Formula  Symmetry  Method  Remark  Mixing energy relative to HfSn2S4Se2 and ZrSn2S4Se2 in the P3m1 structure [meV atom⁻¹]
ordered Hf0.5Zr0.5Sn2S4Se2  Cm  rev-vdW-DF2  doubtful: it includes the strain energy of another functional's geometry  0.196